First-principles data

- wurtzite AlN (P63mc), Pt on Al's site, charge -2, spin 1/2, about C1 symmetry, nucleus: N with 4 Al at 1.88 to 1.91 Å, 3.21 Å from the atom with the most spin: PBEsol on HSE06 geometries (remark: the sign means little, as η is near 1) ¹⁴N quadrupole coupling constant e²qQ/h 0.15 MHz